At the transition-state theory on rev-vdW-DF2//r2SCAN+rVV10 (no better than guessing on published processes) level, the initial uptake of MoOCl4 after the inhibitor pyridine (100 Pa; a full layer wherever it stays) on bare TiN(100) vs. a-SiO2, σ(OH) = 4.1 nm⁻² (precursor pressure of 10 Pa) (remark: this method missed its lab check on sticking probabilities; first steps on ideal surfaces, not a film's selectivity; one patch of a glass that a learned potential made; the slab has a lower form; this approach missed its lab check on selectivity; uptake on TiN(100) may be too high) shows a log10 of the uptake rate on TiN(100) over that on SiO2 (250 °C) of 2.3 and a log10 of the uptake rate on TiN(100) over that on SiO2 (550 °C) of 3.2.